HSE run on hexagonal La2O3 (space group P-3m1, trigonal), La monovacancy (V_La), charge -2, spin 1/2, about Cs symmetry, nucleus: La with 8 O at 2.34 to 2.88 Å, 2.75 Å from the atom with the most spin (remark: this charge is never the stable one; the state is in doubt; the isotropic part lacks core polarization) finished: smallest-magnitude principal value of the ¹³⁹La hyperfine tensor = -20.4 MHz, middle eigenvalue of the ¹³⁹La hyperfine interaction tensor (ordered by absolute value) = -21.0 MHz, largest-magnitude principal value of the ¹³⁹La hyperfine tensor = -25.3 MHz